DFT results

Formula; Space group; Theory; Wavenumber of the lowest-lying optical phonon at the Brillouin zone centre (negative if imaginary) [1/cm]
NbMoN2; P-6m2; MACE-MPA-0 (machine-learned potential); 86.86